crystal & space group & theory & result \\
\hline
α-AlLiO₂ & No. 166 & derived from r2SCAN and from AFQMC on cohesion (with the RPA's size correction) & cohesive energy by AFQMC per volume 0.714 eV/Å³ \\
Cl₂GdLaO₂ & No. 99 & r2SCAN & largest atomic moment 6.86 μB; magnetisation 0.00 T; lead of parallel spins over the best other order -1 meV per magnetic atom \\